Computed values

Within DFT (PBEsol), a neutral missing Pd atom (v_Pd) in orthorhombic NiPdPtFe5 [Pmm2] (supercell of 32 atoms) is found to have a density of states within about 0.4 eV of the Fermi level of 1.016 states/eV per atom, a spin polarisation near the Fermi level of -42.84 %, a net spin moment of the cell of 58.95 μB and a largest spin moment on one atom of 2.803 μB.
A neutral missing Zr atom (v_Zr) in tetragonal CuNi2Zr [I4/mmm] (supercell of 32 atoms) was studied in HISS, where its density of states within about 0.4 eV of the Fermi level equals 0.319 states/eV per atom.